Computed values

At the LDA level, Cd7 S5 Se2 (space group C2/m) shows an average DOS within approximately ±0.4 eV of the Fermi level of 0.241 states/eV per atom.